DFT results

compound  space group  case  method  remark  specific surface energy [J m⁻²]  experiment
HZO(100) surface  No. 59  d_slab = 7.2 Å  PBE  -  0.92  -
TiCuAl3  P3m1  (11-20) surface, 4.2 Å film  PBEsol  -  1.41  -
Hg5Se2Te3  C2  (100) surface, 15.4 Å film  PET-OMat-S+D3(BJ) (machine-learned potential)  -  0.37  -
InGa2Al3N6(010) surface  No. 8  d_slab = 9.6 Å  PET-OMat-S (machine-learned potential)  -  1.89  -
CuSn4  Ccce  (110) surface, 11.1 Å film  PBE+D3  doubtful: it includes the strain energy of another functional's geometry  0.69  -
trisodium vanadate(100) surface  No. 121  d_slab = 10.0 Å  PET-OMat-S+D3(BJ) (machine-learned potential)  -  0.95  -
hcp rhenium(0001) surface  -  d_slab = 11.1 Å  SevenNet-l3i5 (machine-learned potential)  -  2.33  -
BaN2  C2/c  (010) surface, 8.7 Å film  PET-OMAD-S (machine-learned potential)  -  0.57  -
ZnGaAl(0001) surface  No. 166  d_slab = 20.6 Å  PBEsol  -  0.70  -
Cs2TeI6  Fm-3m  (111) surface, 20.1 Å film  r2SCAN  -  0.07  -
GeSiCSn  R3m  (11-20) surface, 7.5 Å film  PET-OMAD-S (machine-learned potential)  -  1.19  -
iron diantimonide(010) surface  No. 58  d_slab = 13.0 Å  PET-OMat-S (machine-learned potential)  -  0.88  -
β-Ga2O3  C2/m  (100) surface, 18.2 Å film  PBE+D3(BJ)  doubtful: it includes the strain energy of another functional's geometry  0.77  -
dhcp cobalt(0001) surface  No. 194  d_slab = 6.0 Å  PBEsol  -  2.53  Co (Fm-3m): mean surface energy 1.95 J/m² (solid at melting point)
ZrNbN2  P-6m2  (11-20) surface, 4.6 Å film  PET-OMat-S (machine-learned potential)  -  2.08  -
ScTaRuFe(110) surface  No. 99  d_slab = 8.7 Å  PBEsol  -  2.49  -
ilmenite-type zinc metastannate(0001) surface  No. 148  d_slab = 4.7 Å  PBEsol  -  0.44  -
rock-salt lanthanum arsenide(001) surface  No. 225  d_slab = 6.2 Å  PBE  -  0.55  -
B1 magnesia(110) surface  -  d_slab = 7.4 Å  LAK  doubtful: it includes the strain energy of another functional's geometry  2.49  MgO (Fm-3m): mean surface energy 1.2 J/m² (approximate experimental value)
barium monosilicide(001) surface  No. 63  d_slab = 10.2 Å  revPBE+D3(BJ)  doubtful: it includes the strain energy of another functional's geometry  0.82  -
AgNiIn  I4mm  (100) surface, 9.4 Å film  RPBE  -  0.68  -
PtCdAl2  P-3m1  (10-10) surface, 10.7 Å film  PBEsol  -  1.00  -
sodium bisulfide(001) surface  No. 11  d_slab = 11.6 Å  PET-OMAD-S+D3(BJ) (machine-learned potential)  -  0.38  -
Zn5S2Se2Te(100) surface  No. 119  d_slab = 6.1 Å  PBE  -  0.34  -
2H-aluminum nitride(11-20) surface  -  d_slab = 9.4 Å  PBE  -  2.21  -
ilmenite-type LiNbO3  R-3  (0001) surface, 9.4 Å film  PBEsol  -  0.28  -
Cs2PdF6(110) surface  No. 225  d_slab = 12.6 Å  PBEsol  -  0.14  -
ZrWTi2C4(11-20) surface  No. 166  d_slab = 4.7 Å  PBEsol  -  3.55  -
hcp Zn  P63/mmc  (0001) surface, 9.9 Å film  PBEsol  doubtful: it includes the strain energy of another functional's geometry  0.60  surface energy 0.575 J/m² (hcp, single crystal, (0001) face, cleavage)
LiCuClBr(11-20) surface  No. 156  d_slab = 9.7 Å  WC  doubtful: it includes the strain energy of another functional's geometry  0.14  -
NiFe(100) surface  No. 59  d_slab = 6.3 Å  PET-OMat-S (machine-learned potential)  -  2.38  -
hafnium titanate(001) surface  No. 113  d_slab = 12.3 Å  SevenNet-l3i5 (machine-learned potential)  -  1.72  -